{"formula": "Sn2Pt3S3Se7", "sg": "P3m1", "case": "In substituting for Sn (next to 6 Se), 1 in 6", "xc": "LDA", "density of states within about 0.4 eV of the Fermi energy [states/eV per atom]": 0.214}
{"formula": "SrAuZn₃", "sg": "I4mm, tetragonal", "case": "(100) slab, d_slab = 6.4 Å", "xc": "GGA-PBEsol", "remark": "doubtful", "density of states within about 0.2 eV of the Fermi energy [states/eV per atom]": 0.544}
{"formula": "TbAl₂Si₂", "sg": "P3̄m1, trigonal", "xc": "r2SCAN+SOC", "magnetization M [Bohr magnetons per atom]": 1.16}
{"formula": "CoAg3Cu2", "sg": "C2/m", "xc": "HSE", "calculated VBM–CBM gap [eV]": 0.00}